First-principles data

1. delta′-Ti2N, (001) face, 11.0 Å thick layer: PBE work function 3.50 eV
2. Al8NiCo3Fe4 [Pm-3m, no. 221]: PET-OMat-S (machine-learned potential) bulk modulus 172 GPa